{"formula": "GeHf5N8", "sg": "F-43m", "xc": "GGA-PBEsol", "incompressibility [GPa]": 228}
{"formula": "ruthenium(IV) oxide (RuO2)", "sg": "P4_2/mnm", "experimental value": "bulk modulus = 270 GPa (rutile, isothermal)", "xc": "GGA-PBEsol", "incompressibility [GPa]": 285}
{"formula": "As2CoRh", "sg": "Pmn2_1", "xc": "r²SCAN", "incompressibility [GPa]": 166}
{"formula": "ordered YLiSe0.75S0.25Te", "sg": "Pm", "xc": "PET-MAD-S 1.6 (machine-learned potential)", "incompressibility [GPa]": 48}
{"formula": "InPd3Sc4", "sg": "R-3m", "xc": "r²SCAN", "incompressibility [GPa]": 107}
{"formula": "Cd3HgZn4Se8", "sg": "R3m", "xc": "Stillinger-Weber (force field)", "incompressibility [GPa]": 60}
{"formula": "Be3STe3Zn", "sg": "R3m", "xc": "GGA-PBEsol", "incompressibility [GPa]": 64}
{"formula": "orthorhombic CaTiO3", "sg": "Pnma", "experimental value": "bulk modulus = 177 GPa (perovskite, adiabatic)", "xc": "r²SCAN", "incompressibility [GPa]": 191}